DFT results

Task: estimate the DFT (LDA) result for hexagonal palladium silicide (P6_3/mmc, hexagonal) (at 6 GPa).
Answer: density of states within about 0.2 eV of the Fermi level 0.455 states/eV per atom

Q: What does revPBE+D3(BJ) give for hcp Cd (P63/mmc) (-4.5% biaxial strain in the (10-10) plane, other dimensions held)?
A: The density of states within about 0.2 eV of the Fermi level is 0.227 states/eV per atom.